Calculated properties

[GGA-PBEsol] Sn3PtS7Te (R3m), +3% uniaxial strain along [0001], other dimensions held: orientationally averaged effective hole mass (harmonic average) = 0.872 m_0, energy relative to the unstrained structure = 6.566 meV atom⁻¹, uniaxial stress (tension positive) = 2.966 GPa
[GGA-PBEsol] RbMg4As3 (P4/mmm): orientationally averaged effective hole mass (harmonic average) = 0.710 m_0, G_Hill = 15.50 GPa, aggregate Young's modulus Y (VRH) = 39.18 GPa, elastic tensor component C11 = 79.94 GPa, elastic tensor component C12 = 13.22 GPa